formula & symmetry & functional & result \\
\hline
RbCrF$_6$ & No. 148 & r2SCAN+U & electron effective mass in the ab plane 12 mₑ; electron m* (∥ c) 16 mₑ \\
MgAs$_4$ & No. 14 & r²SCAN & electron effective mass m$_e$* at 26° to [101] 0.22 mₑ; electron effective mass along b 0.49 mₑ; electron effective mass m$_e$* at 4° to [10−1] 0.55 mₑ \\
C$_{13}$H$_8$N$_4$S$_4$ & No. 15 & r2SCAN+rVV10 & electron effective mass m$_e$* at 9° to [10−1] 1.4 mₑ; electron effective mass m$_e$* at 6° to [101] 3.4 mₑ; electron effective mass along b 4.6 mₑ \\
Mn(BH$_4$)$_2$ & No. 118 & r²SCAN & electron effective mass in the ab plane 3.4 mₑ; electron m* (∥ c) 2.8 mₑ \\
Na3As-type Na$_3$P & - & r²SCAN & electron effective mass in the ab plane 0.16 mₑ; electron m* (∥ c) 0.14 mₑ \\
C$_{17}$H$_{19}$ClN$_2$S & No. 7 & r2SCAN+rVV10 & effective electron mass at 11° to the a direction 2.8 mₑ; electron m* at 11° relative to the a–b plane normal 3.7 mₑ \\
Cs$_2$Sr(N$_3$)$_4$ & No. 63 & r²SCAN & electron m* (∥ c) 1.4 mₑ; electron effective mass m$_e$* along the a direction 2.4 mₑ; electron effective mass along b 18 mₑ \\
Li$_2$TlPS$_4$ & No. 121 & r²SCAN & electron effective mass in the ab plane 0.77 mₑ; electron m* (∥ c) 1.0 mₑ \\
Na$_4$Mg(SCN)$_6$ & No. 163 & r²SCAN & electron effective mass in the ab plane 3.4 mₑ; electron m* (∥ c) 5.1 mₑ \\
BaIn2Te4 & Cccm & r2SCAN+rVV10 & electron effective mass m$_e$* along the a direction 0.26 mₑ; electron m* (∥ c) 0.29 mₑ; electron effective mass along b 0.32 mₑ \\
NaZnP & P4/nmm & r²SCAN & electron effective mass in the ab plane 0.19 mₑ; electron m* (∥ c) 4.5 mₑ \\
RbKCu$_4$P$_2$ & No. 119 & r2SCAN+rVV10 & electron effective mass in the ab plane 0.16 mₑ; electron m* (∥ c) 8.9 mₑ \\
CoC$_6$N$_6$H$_3$ & No. 162 & r²SCAN & electron effective mass in the ab plane 5.0 mₑ; electron m* (∥ c) 2.7 mₑ \\
ZnInGaTe2S2 & C2 & r2SCAN+rVV10 & electron effective mass m$_e$* along the a direction 0.22 mₑ; electron effective mass perpendicular to the ab plane 0.28 mₑ; electron effective mass along b 0.29 mₑ \\
Ba$_2$PtO$_4$ & No. 142 & r²SCAN & electron effective mass in the ab plane 1.6 mₑ; electron m* (∥ c) 9.4 mₑ \\
LiAuThTe3 & Cmcm & r2SCAN+rVV10 & electron effective mass m$_e$* along the a direction 0.47 mₑ; electron effective mass along b 1.5 mₑ; electron m* (∥ c) 1.8 mₑ \\
Sr$_2$CuO$_2$ICl & No. 107 & r2SCAN+rVV10 & electron effective mass in the ab plane 0.75 mₑ \\
CsSn$_2$Br$_5$ & No. 140 & r2SCAN+rVV10 & electron effective mass in the ab plane 0.29 mₑ \\
TlCdMoF$_7$ & No. 63 & r2SCAN+U & electron effective mass m$_e$* along the a direction 3.2 mₑ; electron effective mass along b 4.8 mₑ; electron m* (∥ c) 6.9 mₑ \\
RbPHSe$_3$ & No. 12 & r2SCAN+rVV10 & electron effective mass along b 0.27 mₑ; effective electron mass at 2° to the a direction 0.30 mₑ; electron m* at 2° relative to the a–b plane normal 2.7 mₑ \\
Ac$_2$UAs$_2$N$_2$ & No. 12 & r²SCAN & effective electron mass at 10° to the a* axis 0.93 mₑ; electron effective mass along b 2.2 mₑ; electron mass 10° off the c-axis 2.7 mₑ \\
MgZnSeS & R3m & r²SCAN & electron effective mass in the ab plane 0.17 mₑ; electron m* (∥ c) 0.24 mₑ \\
Li$_2$PbMnBr$_6$ & No. 146 & r2SCAN+U+rVV10 & electron effective mass in the ab plane 1.6 mₑ; electron m* (∥ c) 5.8 mₑ \\
Pu$_2$Cl$_8$F & No. 2 & r2SCAN+rVV10 & electron effective mass m$_e$* at 15° to [1−1−1] 8.9 mₑ; electron effective mass m$_e$* at 6° to [1−11] 10 mₑ \\
Sr$_3$(BO$_3$)$_2$ & No. 12 & r²SCAN & electron m* at 8° relative to the a–b plane normal 0.47 mₑ; electron effective mass along b 0.67 mₑ; effective electron mass at 8° to the a direction 0.73 mₑ \\
C$_8$H$_{12}$Br$_2$Se & No. 15 & r2SCAN+rVV10 & electron effective mass m$_e$* along the a direction 0.43 mₑ; electron effective mass along b 0.61 mₑ; electron effective mass perpendicular to the ab plane 14 mₑ \\
NaCuTiO$_3$ & No. 62 & r²SCAN & electron effective mass along b 2.0 mₑ; electron m* (∥ c) 13 mₑ; electron effective mass m$_e$* along the a direction 45 mₑ \\
ordered Na$_{0.8}$Li$_{0.2}$Br & No. 12 & r2SCAN+rVV10 & electron mass 19° off the c-axis 0.33 mₑ; effective electron mass m*$_e$ (⊥ to that direction) 0.34 mₑ \\
KIF & I4/mmm & r2SCAN+rVV10 & electron effective mass in the ab plane 1.6 mₑ; electron m* (∥ c) 0.54 mₑ \\
Ca$_2$CuCoN$_2$ & No. 47 & r²SCAN & electron m* (∥ c) 0.22 mₑ; electron effective mass along b 0.30 mₑ; electron effective mass m$_e$* along the a direction 2.4 mₑ \\
CuIn3P2Te2 & P-4m2 & r2SCAN+rVV10 & electron effective mass in the ab plane 0.059 mₑ; electron m* (∥ c) 0.068 mₑ \\
AgBiW$_2$O$_8$ & No. 12 & r²SCAN & effective electron mass along a* 1.3 mₑ; electron effective mass along b 2.5 mₑ; electron m* (∥ c) 2.7 mₑ \\